Calculated properties

Calculations on the magnesium–fluorine complex (Mg_Al–F_O) in theta-alumina (space group No. 12) (charge +1, spin 1/2, on the O site with 3 Al at a mean 1.83 Å and the Al site with 6 O at a mean 1.93 Å, about C1 symmetry, nucleus: Mg with 5 O at 1.93 to 2.10 Å and 1 F at 2.13 Å, part of the defect, 2.1 Å from the atom with the most spin) with HSE06 (remark: HSE06, which gave the structure, may spread the hole too far) yield a CQ(²⁵Mg) of -12.1 MHz, an EFG asymmetry parameter η of 0.75, a spin density integrated over the atom's Voronoi cell of -0.004 electrons, a l = 0 projected spin population in the atom's PAW sphere of -0.001 electrons and a Np↑ − Np↓ in the atom's PAW sphere of -0.001 electrons.